Simulation summary

According to PET-MAD-S 1.6 (machine-learned potential), TaWN2 (Pmm2) (Pmm2 order with 50% unlike pairs) has an E − E(Pmm2 order, 33% unlike pairs) of 2.708 meV/atom.